First-principles data

B3LYP-D4/C-PCM with no outer waters run on neutral complex [Ta(C7H3NO4)(OH)3(H2O)] in water, pentagonal bipyramidal, singlet, ligand bound by 2 carboxyl O and 1 ring N; ligand, in any protonation state: dipicolinate finished: shortest bond length from Ta to the ligand's carboxyl O = 2.096 Å, longest bond length from Ta to the ligand's carboxyl O = 2.173 Å, bond length from Ta to the ligand's ring N = 2.265 Å, shortest bond length from Ta to hydroxide = 1.935 Å, longest bond length from Ta to hydroxide = 1.959 Å, bond length from Ta to water = 2.229 Å